{"compound": "Cu6AgCo", "space_group": "Pmm2", "method": "PBEsol", "theoretical bandgap energy [eV]": 0.00}